Calculated properties

We ran r2SCAN+rVV10 on Rb3KS2 [P42/mcm, #132] and found that its density is 2.70 g/cm³, its energy above competing phases is 15 meV/atom and its cohesive energy is 2.83 eV/atom. When CaPt2P2 [I4/mmm, #139] is calculated with r2SCAN+rVV10, the density is 9.76 g/cm³, the energy above competing phases is 215 meV/atom, the cohesive energy is 5.13 eV/atom and the states at Fermi level is 0.34 per eV per atom.